* RhPt (R-3m): DFT-PBE near-Fermi-level density of states (DOS, window half-width ≈ 0.2 eV) 1.680 states/eV per atom, mean carrier speed at the Fermi energy 4.351 10⁵ m/s
* LiFeP (P4/nmm), neutral P vacancy, 24-atom cell: DFT-PBEsol average displacement of first-nearest-neighbor atoms away from the defect site -0.131 Å, largest atomic shift in the host crystal 0.131 Å
* Mo3WTe8, sheet: DFT (LDA) electron affinity 3.89 eV
* rhombohedral Bi2Se3 (R-3m), sheet, 1 layer: DFT-r2SCAN electron affinity 4.93 eV